Relaxed structures from a DFT study of N2 adsorbed on Ru(0001) precovered with 9.8 O per nm²

They can include metastable forms and reference structures, such as a clean host or a free molecule. Learned potentials proposed many of the starting structures, and made any amorphous part.

A slab (N2O10Ru64), relaxed in rev-vdW-DF2 with the first 32 atoms held:
76
Lattice="10.8425 0 0 -5.4212 9.3898 0 0 0 22.5" pbc="T T F"
Ru 0 1.565 6
Ru 2.711 1.565 6
Ru 5.421 1.565 6
Ru 8.132 1.565 6
Ru -1.355 3.912 6
Ru 1.355 3.912 6
Ru 4.066 3.912 6
Ru 6.777 3.912 6
Ru -2.711 6.26 6
Ru 0 6.26 6
Ru 2.711 6.26 6
Ru 5.421 6.26 6
Ru -4.066 8.607 6
Ru -1.355 8.607 6
Ru 1.355 8.607 6
Ru 4.066 8.607 6
Ru 1.355 0.783 8.138
Ru 4.066 0.783 8.138
Ru 6.777 0.783 8.138
Ru 9.487 0.783 8.138
Ru 0 3.13 8.138
Ru 2.711 3.13 8.138
Ru 5.421 3.13 8.138
Ru 8.132 3.13 8.138
Ru -1.355 5.477 8.138
Ru 1.355 5.477 8.138
Ru 4.066 5.477 8.138
Ru 6.777 5.477 8.138
Ru -2.711 7.825 8.138
Ru 0 7.825 8.138
Ru 2.711 7.825 8.138
Ru 5.421 7.825 8.138
Ru -0.002 1.555 10.238
Ru 2.704 1.563 10.245
Ru 8.135 1.56 10.245
Ru 4.062 3.917 10.237
Ru 6.772 3.922 10.237
Ru -2.719 6.262 10.24
Ru 2.714 6.265 10.241
Ru 5.418 1.566 10.333
Ru -1.371 3.921 10.31
Ru 1.367 3.915 10.306
Ru -0.003 6.262 10.267
Ru 5.42 6.25 10.298
Ru -4.058 8.623 10.301
Ru -1.357 8.601 10.262
Ru 1.353 8.602 10.262
Ru 4.053 8.622 10.302
Ru 1.339 0.791 12.4
Ru 4.072 0.778 12.423
Ru 6.769 0.78 12.419
Ru 9.502 0.786 12.401
Ru 2.726 3.14 12.395
Ru 5.419 3.138 12.411
Ru 8.113 3.142 12.393
Ru 0 3.179 12.377
Ru -1.338 5.431 12.442
Ru 1.338 5.43 12.438
Ru 4.057 5.496 12.395
Ru 6.78 5.499 12.395
Ru -2.739 7.831 12.418
Ru 2.737 7.832 12.419
Ru 5.422 7.829 12.412
Ru 0 7.849 12.508
O 0 1.642 13.633
O 2.699 1.573 13.639
O 8.145 1.574 13.636
O 4.069 3.93 13.653
O 6.771 3.933 13.651
O 0.002 6.166 13.69
O -2.745 6.264 13.657
O 2.746 6.264 13.658
O -1.418 8.645 13.69
O 1.417 8.647 13.689
N 5.428 7.839 14.425
N 5.43 7.84 15.537

A slab (N2O10Ru64), relaxed in rev-vdW-DF2 with the first 32 atoms held:
76
Lattice="10.8425 0 0 -5.4212 9.3898 0 0 0 22.5" pbc="T T F"
Ru 0 1.565 6
Ru 2.711 1.565 6
Ru 5.421 1.565 6
Ru 8.132 1.565 6
Ru -1.355 3.912 6
Ru 1.355 3.912 6
Ru 4.066 3.912 6
Ru 6.777 3.912 6
Ru -2.711 6.26 6
Ru 0 6.26 6
Ru 2.711 6.26 6
Ru 5.421 6.26 6
Ru -4.066 8.607 6
Ru -1.355 8.607 6
Ru 1.355 8.607 6
Ru 4.066 8.607 6
Ru 1.355 0.783 8.138
Ru 4.066 0.783 8.138
Ru 6.777 0.783 8.138
Ru 9.487 0.783 8.138
Ru 0 3.13 8.138
Ru 2.711 3.13 8.138
Ru 5.421 3.13 8.138
Ru 8.132 3.13 8.138
Ru -1.355 5.477 8.138
Ru 1.355 5.477 8.138
Ru 4.066 5.477 8.138
Ru 6.777 5.477 8.138
Ru -2.711 7.825 8.138
Ru 0 7.825 8.138
Ru 2.711 7.825 8.138
Ru 5.421 7.825 8.138
Ru -1.367 3.903 10.249
Ru 6.788 3.906 10.25
Ru 0.003 6.274 10.249
Ru -0.006 1.569 10.297
Ru 2.712 1.58 10.261
Ru 5.4 1.577 10.284
Ru 8.139 1.587 10.275
Ru 1.368 3.905 10.263
Ru 4.053 3.904 10.261
Ru -2.714 6.262 10.342
Ru 2.704 6.264 10.297
Ru 5.42 6.277 10.267
Ru -4.081 8.6 10.267
Ru -1.344 8.601 10.25
Ru 1.34 8.591 10.275
Ru 4.072 8.604 10.255
Ru 1.339 0.796 12.429
Ru 4.092 0.784 12.405
Ru 6.763 0.79 12.383
Ru 9.464 0.82 12.358
Ru -0.028 3.09 12.432
Ru 5.433 3.106 12.405
Ru 8.153 3.099 12.406
Ru -1.368 5.485 12.447
Ru 1.376 5.522 12.432
Ru 4.046 5.486 12.429
Ru 6.791 5.493 12.44
Ru -2.717 7.804 12.44
Ru 0.038 7.821 12.406
Ru 2.667 7.827 12.358
Ru 2.709 3.131 12.463
Ru 5.41 7.831 12.473
O 1.333 3.925 13.644
O 6.806 3.857 13.639
O -1.292 8.61 13.639
O 3.929 8.687 13.621
O 2.726 1.548 13.652
O -1.373 3.865 13.675
O 4.089 3.908 13.652
O 0.032 6.298 13.675
O 5.402 6.253 13.671
O -4.07 8.628 13.671
N 6.76 0.793 14.4
N 6.753 0.797 15.512

A slab (N2O10Ru64), relaxed in rev-vdW-DF2 with the first 32 atoms held:
76
Lattice="10.8425 0 0 -5.4212 9.3898 0 0 0 22.5" pbc="T T F"
Ru 0 1.565 6
Ru 2.711 1.565 6
Ru 5.421 1.565 6
Ru 8.132 1.565 6
Ru -1.355 3.912 6
Ru 1.355 3.912 6
Ru 4.066 3.912 6
Ru 6.777 3.912 6
Ru -2.711 6.26 6
Ru 0 6.26 6
Ru 2.711 6.26 6
Ru 5.421 6.26 6
Ru -4.066 8.607 6
Ru -1.355 8.607 6
Ru 1.355 8.607 6
Ru 4.066 8.607 6
Ru 1.355 0.783 8.138
Ru 4.066 0.783 8.138
Ru 6.777 0.783 8.138
Ru 9.487 0.783 8.138
Ru 0 3.13 8.138
Ru 2.711 3.13 8.138
Ru 5.421 3.13 8.138
Ru 8.132 3.13 8.138
Ru -1.355 5.477 8.138
Ru 1.355 5.477 8.138
Ru 4.066 5.477 8.138
Ru 6.777 5.477 8.138
Ru -2.711 7.825 8.138
Ru 0 7.825 8.138
Ru 2.711 7.825 8.138
Ru 5.421 7.825 8.138
Ru 0.001 1.551 10.24
Ru -2.704 6.265 10.246
Ru 2.703 6.264 10.245
Ru 2.722 1.545 10.264
Ru 5.417 1.539 10.272
Ru 8.124 1.551 10.265
Ru -1.361 3.934 10.28
Ru 1.354 3.936 10.279
Ru 4.071 3.926 10.26
Ru 6.768 3.928 10.263
Ru 5.422 6.248 10.265
Ru 0.002 6.252 10.271
Ru -4.046 8.615 10.305
Ru -1.371 8.614 10.284
Ru 1.364 8.609 10.284
Ru 4.04 8.617 10.305
Ru 2.688 3.15 12.34
Ru 8.15 3.154 12.341
Ru 1.351 0.778 12.408
Ru 9.494 0.777 12.41
Ru -0.001 3.181 12.35
Ru 5.421 3.239 12.411
Ru -1.354 5.405 12.426
Ru 1.359 5.407 12.428
Ru 4.138 5.427 12.404
Ru 6.698 5.426 12.401
Ru -2.73 7.837 12.426
Ru 2.731 7.834 12.428
Ru 5.418 7.86 12.397
Ru 4.043 0.789 12.491
Ru 6.798 0.791 12.485
Ru 0 7.833 12.535
O 0.003 1.621 13.61
O 2.656 1.677 13.642
O 5.423 1.678 13.638
O 8.188 1.676 13.637
O -2.777 6.203 13.612
O 2.779 6.204 13.622
O 0.001 6.129 13.681
O -1.442 8.603 13.725
O 1.443 8.606 13.72
O 5.42 4.713 13.812
N 5.42 7.807 14.408
N 5.42 7.765 15.52

A slab (N2O10Ru64), relaxed in rev-vdW-DF2 with the first 32 atoms held:
76
Lattice="10.8425 0 0 -5.4212 9.3898 0 0 0 22.5" pbc="T T F"
Ru 0 1.565 6
Ru 2.711 1.565 6
Ru 5.421 1.565 6
Ru 8.132 1.565 6
Ru -1.355 3.912 6
Ru 1.355 3.912 6
Ru 4.066 3.912 6
Ru 6.777 3.912 6
Ru -2.711 6.26 6
Ru 0 6.26 6
Ru 2.711 6.26 6
Ru 5.421 6.26 6
Ru -4.066 8.607 6
Ru -1.355 8.607 6
Ru 1.355 8.607 6
Ru 4.066 8.607 6
Ru 1.355 0.783 8.138
Ru 4.066 0.783 8.138
Ru 6.777 0.783 8.138
Ru 9.487 0.783 8.138
Ru 0 3.13 8.138
Ru 2.711 3.13 8.138
Ru 5.421 3.13 8.138
Ru 8.132 3.13 8.138
Ru -1.355 5.477 8.138
Ru 1.355 5.477 8.138
Ru 4.066 5.477 8.138
Ru 6.777 5.477 8.138
Ru -2.711 7.825 8.138
Ru 0 7.825 8.138
Ru 2.711 7.825 8.138
Ru 5.421 7.825 8.138
Ru -1.362 3.897 10.249
Ru 6.795 3.914 10.239
Ru 5.435 6.261 10.245
Ru -4.064 8.607 10.241
Ru -1.354 8.582 10.25
Ru 0.004 1.588 10.269
Ru 2.707 1.568 10.274
Ru 5.422 1.572 10.266
Ru 8.122 1.592 10.268
Ru 1.334 3.921 10.262
Ru 4.065 3.918 10.295
Ru -2.727 6.267 10.349
Ru 0.018 6.268 10.29
Ru 2.687 6.255 10.263
Ru 1.341 8.604 10.257
Ru 4.072 8.587 10.291
Ru 1.31 0.779 12.335
Ru 6.816 0.775 12.33
Ru 9.482 0.785 12.379
Ru 4.07 0.888 12.427
Ru 0.021 3.081 12.404
Ru 2.786 3.059 12.435
Ru 5.353 3.066 12.428
Ru 8.107 3.096 12.393
Ru -1.37 5.492 12.435
Ru 4.06 5.521 12.411
Ru 6.768 5.467 12.422
Ru -2.716 7.841 12.44
Ru 2.724 7.847 12.413
Ru 5.43 7.832 12.396
Ru 1.38 5.464 12.513
Ru -0.017 7.842 12.497
O -1.372 3.844 13.628
O 6.741 3.848 13.638
O 1.41 3.775 13.662
O -0.059 6.249 13.703
O 2.77 6.295 13.694
O 5.438 6.274 13.66
O -4.109 8.705 13.652
O -1.396 8.695 13.652
O 1.423 8.741 13.666
O 4.075 2.35 13.826
N 9.492 0.789 14.396
N 9.494 0.791 15.508
